Calculated properties

Pt2In3Al in Cmmm; PET-OMat-S (machine-learned potential); lowest zone-center optical phonon frequency (negative if imaginary): 49.96 1/cm
6R-lead iodide, nanosheet, number of layers: 2; LDA; VBM depth below vacuum: 6.3 eV
BaGa3Au2 in P-3m1, No. 164; LDA; volume: 21 Å3/atom
Si3GeSn2(010) in Cm, No. 8, H-capped slab of thickness 6.2 Å; r2SCAN (remark: doubtful: it includes the strain energy of another functional's geometry); surface energy referenced to the bulk and molecular H2: 0.189 J m⁻²
CeNi2GaAs in I4mm, No. 107; PBEsol; lowest zone-center optical phonon frequency (negative if imaginary): 41.14 1/cm
Si2CGe in P6_3mc, No. 186, N_C, 1/8 substitution; PBE; substitutional energy: 0.0 eV
PtNi3 in C2/m, No. 12; PET-OMat-S (machine-learned potential); volume: 12 Å3/atom
aluminum nitride in Fm-3m, No. 225, C_N, doped with 3.7% carbon; PBEsol; cell length a: 4.054 Å; avg. dopant–NN distance (6 neighbors): 2.027 Å; change in average atomic volume: 0.636 %
Si4Ge3C in P-43m, No. 215, C_Si^{×}, pure-element reservoirs, 64-atom supercell; PBE (remark: doubtful: it includes the strain energy of another functional's geometry); formation energy E_f: 2.1 eV
WMoO6 in Pmc21; PBE0@PBE; theoretical VBM–CBM gap: 3.6 eV
K2Ba3Sr2Ca in R3m; PET-OMAD-S (machine-learned potential); volume: 57 Å3/atom
ScGa(110) in Pm-3m, No. 221, slab thickness = 9.5 Å; PBE; mean nearest-neighbour (NN) spacing: 2.898 Å; geometric slab thickness excluding atomic radii: 7.295 Å; shortest interatomic distance: 2.887 Å
ZrTiNbN3(010) in Imm2, No. 44, slab thickness = 8.8 Å; WC; workfunction: 2.6 eV
boron phosphide in I-4m2, No. 119, biaxially strained by +1.6% in the (001) plane; PBE; cell length a: 3.266 Å; unit-cell edge length c: 4.515 Å
2H-SnS2 in P-3m1, Ga substituting for Sn, under +1.6% of biaxial strain in the (0001) plane, 16.7% Ga; PBE+D3; theoretical widest band gap in the vicinity of the Fermi level: 0.650 eV; theoretical electronic gap between occupied and empty levels: 0.000 eV [expt.: undoped SnS2 (CdI2 type, berndtite, P-3m1): band gap = 2.2 eV]
rutile-type silica(110), slab thickness = 14.8 Å; PBEsol; electron affinity (EA): 4.0 eV [expt.: SiO2 (amorphous): electron affinity = 0.9 eV (300 K, approximate)]
Si3Ge5 in P-43m, No. 215; PBE; volume: 23 Å3/atom
Nb3SnS8, nanosheet; r2SCAN; density of states within about 0.4 eV of the Fermi energy: 0.455 states/eV per atom; average two-dimensional elastic modulus E2D: 74.01 N/m
zinc selenide in Imm2, No. 44, P_Se, doped at 1 in 16, biaxially strained by -0.75% in the (110) plane; PBEsol; theoretical widest band gap in the vicinity of the Fermi level: 1.240 eV; theoretical electronic gap between occupied and empty levels: 0.000 eV [expt.: ZnSe (F-43m): band gap = 2.7 eV (p-type)]
Ga2CO in P3m1, neutral Ga vacancy (next to 1 C and 3 O), 36-atom cell, from the pure elements; PET-OMAD-S (machine-learned potential); formation energy E_f: 0.6 eV
ZnHgSSe(11-20) in R3m, No. 160, slab thickness = 6.1 Å; PW91; VBM depth below vacuum: 5.7 eV
Ba2CaOsO6 in Fm-3m, No. 225, Rb_Ba, 1/8 substitution; PBEsol (remark: not the ground state); cell spin magnetic moment: 5.309 μB; highest spin moment of any atom: 0.828 μB
LuTlSe2 in R-3m, No. 166, V_Se^{×}, 28-site supercell; PBE0 (remark: doubtful); theoretical widest band gap in the vicinity of the Fermi level: 1.398 eV
AuScO2 in P63/mmc, (10-10) surface, 13.9 Å film; PBEsol; mean nearest-neighbour (NN) spacing: 2.034 Å; geometric slab thickness excluding atomic radii: 12.87 Å; shortest interatomic distance: 1.994 Å